At the r2SCAN level, NaBa2Sr2Ta3O12 in Fmmm (remark: doubtful: the cell and its end members may not have kept one structure) shows a mixing enthalpy with respect to Im-3m NaBa4Ta3O12 and Im-3m NaSr4Ta3O12 of 2.469 meV per atom.